Calculated properties

Task: estimate the r2SCAN and r2SCAN+rVV10 result for La3NSe3 (space group Pnma).
Answer: ion-clamped dielectric constant 7.00, ε_0 − ε_∞ 12.4, RI 2.65, birefringence δ 0.016, sub-gap reflectivity R 0.204 and optical polarizability 29.3 Å³ per formula unit